First-principles data

PBE+D3(BJ) run on beta-Si3N4, initialized in the P63/m phase (remark: doubtful: it includes the strain energy of another functional's geometry) finished: energy difference ΔE with respect to the I-43d phase = -74.24 meV atom⁻¹
WC run on Ga (Im-3m) (remark: doubtful: it includes the strain energy of another functional's geometry) finished: energy difference ΔE with respect to the I-43d phase = 20.43 meV atom⁻¹
SCAN run on spinel Sn3N4 (remark: doubtful: it includes the strain energy of another functional's geometry) finished: energy difference ΔE with respect to the I-43d phase = -138.6 meV atom⁻¹
PET-OMAD-S (machine-learned potential) run on phenacite-type Ge3N4, starting from the P63 structure finished: energy difference ΔE with respect to the I-43d phase = -46.83 meV atom⁻¹